Computed values

According to r2SCAN+rVV10+SOC, CsAgF6 [R-3] (remark: doubtful) has an electron band mass of 3.75 m_e. According to r2SCAN+D3(BJ)+SOC, C6H3I3 [C2/c] has an electron band mass of 0.87 m_e. According to r2SCAN, monoclinic indium oxide (In₂O₃) [C2/m, monoclinic] has an electron band mass of 0.16 m_e. Measurements on In2O3 (Ia-3) find an electron mass of 0.3 m_e (density-of-states). At the mBEEF level, tetragonal Ac2 Hf1 N2 Te2 [I4/mmm, tetragonal] shows an electron band mass of 0.33 m_e. At the HSE06+D3(BJ) level, triclinic C₁₄H₁₆N₂Se₆ [P1̄, triclinic] (at a pressure of 4 GPa) shows an electron band mass of 1.34 m_e. At the PBEsol level, tetragonal Ca1 Mo2 O8 Pb1 [I4̄, tetragonal] shows an electron band mass of 2.03 m_e. At the PBEsol level, Ga2Al4AsP5 [P3m1] shows an electron band mass of 0.33 m_e. According to HSE06+D3(BJ), monoclinic C₇H₈S [P2₁, monoclinic] (under biaxial strain of +3.6% in the (010) plane) has an electron band mass of 1.27 m_e. According to r2SCAN, monoclinic Cd3 Pb1 S4 [Cc, monoclinic] has an electron band mass of 0.41 m_e. At the TM level, BaGa2B2S7 [R32] shows an electron band mass of 0.76 m_e. At the r2SCAN+D3(BJ)-ATM level, triclinic C₉H₉NO₂ [P1̄, triclinic] (under biaxial strain of +1.2% in the (001) plane) (remark: doubtful) shows an electron band mass of 1.57 m_e. According to r2SCAN+rVV10, hexagonal Br1 Fe1 N3 O3 [P6₃mc, hexagonal] (at a pressure of 1 GPa) (remark: doubtful) has an electron band mass of 5.21 m_e. At the PBEsol+U level, cubic Mg6 Se8 Ti1 [Fm3̄m, cubic] shows an electron band mass of 1.54 m_e. At the PBEsol level, tetragonal Al2 Se1 Sn1 [I4̄2d, tetragonal] shows an electron band mass of 0.08 m_e. According to HSE12s, rhombohedral cadmium telluride (CdTe) [R3̄m, rhombohedral] has an electron band mass of 0.17 m_e. In experiments on CdTe (F-43m), the electron mass is 0.11 m_e (298 K). At the PBEsol level, orthorhombic Hf1 O8 Ti3 [Immm, orthorhombic] (+1.6% [100] uniaxial strain, lateral dimensions fixed) shows an electron band mass of 1.01 m_e. At the r2SCAN level, rhombohedral Ge1 Hf1 Mg2 O6 [R3, rhombohedral] shows an electron band mass of 0.50 m_e. According to rev-vdW-DF2, rhombohedral I2 La2 Pb1 [R3̄m, rhombohedral] (under biaxial strain of +1% in the (001) plane) has an electron band mass of 0.36 m_e. According to PBEsol, monoclinic Cd2 Ga1 Li1 S1 Se3 [Cc, monoclinic] has an electron band mass of 0.14 m_e. At the r2SCAN+D3(BJ)-ATM level, cubic cesium tetrathioarsenate (Cs₃AsS₄) [I4̄3m, cubic] (remark: doubtful) shows an electron band mass of 1.01 m_e. At the SCAN+rVV10 level, monoclinic Ni1 Pt2 Si3 Ti3 [Cm, monoclinic] (remark: doubtful) shows an electron band mass of 2.62 m_e. According to r2SCAN, rhombohedral Cd3 Hg1 Se2 Te2 [R3m, rhombohedral] (remark: doubtful: the gap is so narrow that the bands may be inverted) has an electron band mass of 0.04 m_e. According to LDA, tetragonal Li2 Mg1 S4 Si1 [I4̄2m, tetragonal] has an electron band mass of 0.47 m_e. At the r2SCAN level, Y2ScAlO6 [C2/m] shows an electron band mass of 0.98 m_e.